| Formula | Symmetry | Theory | Result |
|---|---|---|---|
| TiGa2 | I41/amd | r²SCAN | average imaginary part of the interband relative permittivity (800–2500 nm) 37 |
| zinc germanium diphosphide | P-4m2 | r2SCAN+SOC | spin splitting of the valence band 0.00 meV; conduction-electron spin splitting 0.00 meV |